| Compound | Symmetry | Method | Result |
|---|---|---|---|
| C36H26N8 | P-1, no. 2 | r2SCAN+rVV10 shifted to the HSE06 gap | calculated E_onset − Eg 0.26 eV; direct optical absorption onset E_onset at 10 μm⁻¹ 2.80 eV; absorption coefficient at 589 nm from direct transitions 0.00 per μm; limiting efficiency of a 0.5-micrometre-thick solar cell based on the direct absorption spectrum 6.6 % |
| ZrTiIr2As2 | Pm | r2SCAN shifted to the HSE06 gap | calculated E_onset − Eg 0.05 eV; direct optical absorption onset E_onset at 10 μm⁻¹ 2.33 eV; absorption coefficient at 589 nm from direct transitions 7.2 per μm; limiting efficiency of a 0.5-micrometre-thick solar cell based on the direct absorption spectrum 31.0 % |
| La2NiCoO6 | P21/c, no. 14 | r2SCAN+U shifted to the HSE06 gap | calculated E_onset − Eg 0.72 eV; direct optical absorption onset E_onset at 10 μm⁻¹ 1.99 eV; absorption coefficient at 589 nm from direct transitions 71 per μm; limiting efficiency of a 0.5-micrometre-thick solar cell based on the direct absorption spectrum 13.4 % |
| Fr2FeF6 | I4/mmm, no. 139 | r2SCAN+U shifted to the HSE06 gap | calculated E_onset − Eg 0.12 eV; direct optical absorption onset E_onset at 10 μm⁻¹ 4.21 eV; absorption coefficient at 589 nm from direct transitions 0.00 per μm; limiting efficiency of a 0.5-micrometre-thick solar cell based on the direct absorption spectrum 3.7 % |
| Sr2AlSbSe5 | Cmc21, no. 36 | r2SCAN+rVV10 shifted to the HSE06 gap | calculated E_onset − Eg 0.29 eV; direct optical absorption onset E_onset at 10 μm⁻¹ 2.65 eV; absorption coefficient at 589 nm from direct transitions 0.00 per μm; limiting efficiency of a 0.5-micrometre-thick solar cell based on the direct absorption spectrum 15.4 % |
| hexagonal K3Sb | - | r2SCAN+rVV10 shifted to the HSE06 gap | calculated E_onset − Eg 0.08 eV; direct optical absorption onset E_onset at 10 μm⁻¹ 2.00 eV; absorption coefficient at 589 nm from direct transitions 18 per μm; limiting efficiency of a 0.5-micrometre-thick solar cell based on the direct absorption spectrum 29.2 % |
| Tl3CdNp2O9 | P-3m1 | r2SCAN shifted to the HSE06 gap | calculated E_onset − Eg 0.16 eV; direct optical absorption onset E_onset at 10 μm⁻¹ 3.40 eV; absorption coefficient at 589 nm from direct transitions 4.0 per μm; limiting efficiency of a 0.5-micrometre-thick solar cell based on the direct absorption spectrum 22.9 % |
| CrNpMoO6 | P-31c, no. 163 | r2SCAN+U shifted to the HSE06 gap | calculated E_onset − Eg 0.13 eV; direct optical absorption onset E_onset at 10 μm⁻¹ 1.78 eV; absorption coefficient at 589 nm from direct transitions 21 per μm; limiting efficiency of a 0.5-micrometre-thick solar cell based on the direct absorption spectrum 26.9 % |
| BiCr2SbO8 | Cmmm, no. 65 | r2SCAN+U shifted to the HSE06 gap | calculated E_onset − Eg 0.54 eV; direct optical absorption onset E_onset at 10 μm⁻¹ 3.08 eV; absorption coefficient at 589 nm from direct transitions 0.13 per μm; limiting efficiency of a 0.5-micrometre-thick solar cell based on the direct absorption spectrum 12.3 % |
| Na3Fe2SnO6 | C2, no. 5 | r2SCAN+U shifted to the HSE06 gap | calculated E_onset − Eg 0.00 eV; direct optical absorption onset E_onset at 10 μm⁻¹ 1.94 eV; limiting efficiency of a 0.5-micrometre-thick solar cell based on the direct absorption spectrum 11.8 % |
| HfTi2S6 | P-31m, no. 162 | r2SCAN+rVV10 shifted to the HSE06 gap | calculated E_onset − Eg 0.55 eV; direct optical absorption onset E_onset at 10 μm⁻¹ 1.69 eV; absorption coefficient at 589 nm from direct transitions 24 per μm; limiting efficiency of a 0.5-micrometre-thick solar cell based on the direct absorption spectrum 17.3 % |
| Cs2BaPbSb2 | Pmc21, no. 26 | r2SCAN+rVV10 shifted to the HSE06 gap | calculated E_onset − Eg 0.20 eV; direct optical absorption onset E_onset at 10 μm⁻¹ 1.84 eV; absorption coefficient at 589 nm from direct transitions 21 per μm; limiting efficiency of a 0.5-micrometre-thick solar cell based on the direct absorption spectrum 18.4 % |